First-principles data

PBE run on RuO2 (P42/mnm), (001) surface, 7.7 Å film finished: γ_surf = 1.71 J m-2
PET-OMAD-S (machine-learned potential) run on γ-copper(I) chloride, (110) slab, 3.8 Å thick film finished: γ_surf = 0.10 J m-2
r2SCAN run on WMoC (No. 119), (100) slab, 8.6 Å thick film (remark: doubtful: it includes the strain energy of another functional's geometry) finished: γ_surf = 2.31 J m-2
PBE run on silicon carbide (SiC) (No. 194), (101̄0) slab, 4.9 Å thick film (remark: doubtful: it includes the strain energy of another functional's geometry) finished: γ_surf = 2.58 J m-2 [lab value: SiC (hexagonal, P63mc): mean surface energy 3 J/m²]